DFT results

| Formula | Space group | Case | Theory | Remark | Result |
|---|---|---|---|---|---|
| In2AlNP2 | P1 | C substituting for N (next to 4 In), 1 in 4 | OFR2 | doubtful: it includes the strain energy of another functional's geometry | substitution energy 2.12 eV |
| beta-Ti3Au | Pm-3n, no. 223 | iridium on the gold site, substitution level 1/8 | r2SCAN+rVV10 | - | density of states within about 0.4 eV of the Fermi level 1.031 states/eV per atom |
| RaGa2Br6 | R3, no. 146 | nanosheet, 1L | r2SCAN+D3(BJ) | - | electron affinity 3.14 eV |
| Ni8SnAs2 | P-1 | (001) surface, 18.0 Å film | DFT-PBEsol | - | work function 4.90 eV |
| TaRu2 (101) | I4_1/amd, no. 141 | 7.6 Å thick film | DFT-r2SCAN | - | work function 4.35 eV |
| Nb5Pd4As4 | - | (110) film, about 7 Å thick, with Pt for the outermost Pd | DFT-PBEsol | - | mean distance to the nearest neighbour 2.466 Å; height between the outermost atoms 6.392 Å; distance from a replaced site to the nearest atom of the rest of the film 2.344 Å |
| HgGe2S2 | R-3m | (11-20) surface, 3.6 Å film | SCAN+rVV10 | - | ionization potential 5.41 eV |
| CaIrGaAl | C2/m, no. 12 | - | DFT-HSE06 | doubtful: it includes the strain energy of another functional's geometry | energy of formation -0.72 eV per atom |
| Au3Cu5Sn8 | P-3m1, no. 164 | neutral interstitial hydrogen, pure-element reservoirs, 48-atom supercell | r2SCAN+D3(BJ) | doubtful: it includes the strain energy of another functional's geometry | defect formation energy 0.87 eV |
| Al6N5P | R3, no. 146 | - | DFT-r2SCAN | - | onset of strong absorption (10 per μm) 4.560 eV; reflectance at 589 nm 16.16 %; refractive index at 589 nm 2.345; extinction coefficient at 589 nm 0.000; refractive index at 193 nm 2.900; extinction coefficient at 193 nm 1.033 |
| CdClI | P21/m | sheet, 2 layers | rVV10 | - | theoretical smallest direct gap 2.305 eV |
| AuGa2Se4 | P-42m | - | DFT-r2SCAN | - | density of states within about 0.4 eV of the Fermi level 0.441 states/eV per atom |
| TaNbRu4Co2 | Pmm2 | - | DFT-r2SCAN | - | lattice constant a 3.791 Å; lattice constant b 3.813 Å; lattice constant c 7.543 Å |
| Cd3Zn2Se2Te3 | Imm2, no. 44 | - | r2SCAN+rVV10 | - | energy of formation -0.59 eV per atom |
| Mg2NbPd3 (110) | P4/mmm, no. 123 | 4.1 Å thick film | DFT (LDA) | doubtful: it includes the strain energy of another functional's geometry | surface energy 1.79 J/m² |
| Ni7Ge | P-6m2 | - | revTPSS | doubtful: it includes the strain energy of another functional's geometry | energy of formation -0.14 eV per atom |